Q: What does r2SCAN meta-GGA give for monoclinic aluminium niobate?
A: The r²SCAN adhesion energy per unit area on palladium (001) is 0.69 J m-2, the interfacial energy with Pd(001) (r2SCAN) is 1.94 J m-2 and the wetting ratio with the palladium (001) surface calculated using the r²SCAN meta-GGA is 0.20.

Task: estimate the r2SCAN meta-GGA result for ilmenite-type CuVO3 (space group R-3) (partner: Pd(001), face: (0 1 2)).
Answer: r²SCAN adhesion energy per unit area on palladium (001) 1.07 J m-2, wetting ratio with the palladium (001) surface calculated using the r²SCAN meta-GGA 0.31 and interfacial energy with Pd(001) (r2SCAN) 1.63 J m-2